Simulation summary

We ran r2SCAN-D4//ωB97X-D3(BJ) on the gas-phase dissociative ionization e⁻ + AlH2(OiPr) → AlH2⁺ + OiPr + 2 e⁻ (remark: not checked against measurements) and found that its thermochemical onset at 0 K is 12.01 eV.
We ran PBE0-D3(BJ)//ωB97X-D3(BJ) on the gas-phase dissociative electron attachment e⁻ + AsH2(SiMe3) → AsH2 + SiMe3⁻ (remark: not checked against measurements) and found that its thermochemical onset at 0 K is 2.19 eV.
We ran ωB97M-V//ωB97X-D3(BJ) on the electron-attachment-induced cleavage of vapor-phase AsOCl3 into neutral AsCl3 and the atomic oxygen anion (remark: not checked against measurements) and found that its thermochemical onset at 0 K is 1.39 eV.
When the gas-phase dissociative ionization e⁻ + iPr-fmd → (CH3)2CHNCNCH(CH3)2 + H⁺ + 2 e⁻ (parent molecule: the neutral radical of the N,N'-diisopropylformamidinato ligand) is calculated with PBE0-D3(BJ)//ωB97X-D3(BJ) (remark: not checked against measurements), the thermochemical onset at 0 K is 15.09 eV.
When the gas-phase dissociative ionization e⁻ + SiH2(CF3) → SiH2⁺ + CF3 + 2 e⁻ is calculated with r2SCAN-D4//ωB97X-D3(BJ) (remark: not checked against measurements), the thermochemical onset at 0 K is 11.63 eV.
When the gas-phase electron-impact dissociative ionization Bi(SH)2 + e⁻ → SH⁺ + Bi(SH) + 2e⁻ is calculated with r2SCAN-D4//ωB97X-D3(BJ) (remark: not checked against measurements), the thermochemical onset at 0 K is 12.36 eV.
When dissociative electron attachment to gas-phase RhF(CO)2 yielding Rh(CO)2⁻ + F is calculated with ωB97M-V//ωB97X-D3(BJ) (remark: not checked against measurements), the thermochemical onset at 0 K is 2.57 eV.
When the gas-phase dissociative electron attachment e⁻ + RuCp → Ru + Cp⁻ is calculated with CCSD(T)//ωB97X-D3(BJ) (remark: not checked against measurements; some of this molecule's thresholds have a large triples correction; an atom's spin-orbit lowering may be too small), the thermochemical onset at 0 K is 1.60 eV.